Calculated properties

a substitutional nitrogen impurity (N_O) in amorphous InGaZnO4 (charge 0, with N bonded to Ga at 1.87 Å, Zn at 1.95 Å, In at 2.14 Å) was studied in r2SCAN (remark: a learned potential made the glass), where its atoms-in-molecules (AIM) charge on that nitrogen atom equals -1.17 e.